Computed values

compound & space group & system & lab value & theory & computed electronic band gap [eV] \\
\hline
C40 CrSi2 & P6222 & -2.4% [0001] uniaxial strain & unstrained CrSi2 (P6222): band gap 0.3 eV (approximate) & HSE06 & 1.2 \\
BiSbSTeSe & Cm & - & - & r2SCANh & 0.7 \\